Simulation summary

crystal & symmetry & system & theory & result \\
\hline
Ir1 Ru2 & P$\bar{3}$m1 & - & optB88-vdW & D(E) averaged from about 0.2 eV below to about 0.2 eV above E$_{F}$ 0.925 states/eV per atom; Fermi velocity averaged over the Fermi surface 6.058 10⁵ m/s \\
ordered Hf$_{0.5}$Zr$_{0.5}$O$_{2}$(110) slab & I4$_{1}$/a & d$_{slab}$ = 5.4 Å & PBE & E$_{vac}$ − E$_{VBM}$ 5.5 eV \\
Sc3InN4 & C2/m & Al substituting for In, 1 in 6 & PBE & substitutional energy -2.5 eV \\
In1 K1 Te2 & I4/mcm & Zn dopant on an In site, on 1 of 8 sublattice sites & PBEsol & a 8.481 Å; lattice parameter c 7.286 Å; average distance from the impurity site to the 4 nearest atoms 2.692 Å; ΔV$_{atom}$/V$_{atom}$ -1.484 % \\